Calculated properties

We ran rev-vdW-DF2 on Hf4RhZn (space group P4/mmm, No. 123) and found that its DOS near E_F (about ±0.4 eV) is 0.640 states/eV per atom.

When a neutral oxygen vacancy defect (v_O) (4-fold site) in BaCo2O8P2 (space group R-3, No. 148) (52-atom cell) is calculated with PBEsol, the DOS near E_F (about ±0.4 eV) is 0.299 states/eV per atom, the spin polarization around the Fermi energy is -98.40 %, the M_tot per cell is 24 μ_B and the maximum site-projected spin moment is 2.570 μ_B.